First-principles data

the Ba-Pt-Bi compound Ba6Pt3Bi in P21/m was studied in r2SCAN meta-GGA, where its E_f equals -0.86 eV atom⁻¹.
Within r2SCAN meta-GGA, Na1 S1 Se3 V2 in Pm is found to have an E_f of -1.07 eV atom⁻¹.
Within r²SCAN+U, the zinc cobalt aluminum oxide Zn3Co2Al4O12 in C2/m is found to have an E_f of -2.47 eV atom⁻¹.
the rubidium cerium sulfide Rb4Ce3S8 in R-3m was studied in r²SCAN+rVV10, where its E_f equals -1.77 eV atom⁻¹.
Within r²SCAN+rVV10, K4AuHI2 in P2/m is found to have an E_f of -0.91 eV atom⁻¹.
the Mg-Ir-In compound Mg8IrIn2 in Immm was studied in r2SCAN meta-GGA, where its E_f equals -0.20 eV atom⁻¹.
the yttrium magnesium platinum silicide YMgPt4Si2 in Amm2 was studied in r2SCAN meta-GGA, where its E_f equals -0.99 eV atom⁻¹.
CsRhS2 in R-3m was studied in r2SCAN meta-GGA, where its E_f equals -0.87 eV atom⁻¹.
ordered Sr0.5Ca0.5B6 in P4/mmm was studied in r2SCAN meta-GGA, where its E_f equals -0.50 eV atom⁻¹.
Within r2SCAN meta-GGA, GdY2Cu3In3 in Amm2 is found to have an E_f of -0.48 eV atom⁻¹.
Eu1 Ni1 O1 Se1 in P4/nmm was studied in r2SCAN meta-GGA, where its E_f equals -1.82 eV atom⁻¹.
the Y-Ni-Zn compound Y2Ni5Zn5 in Pmmm was studied in r2SCAN meta-GGA, where its E_f equals -0.36 eV atom⁻¹.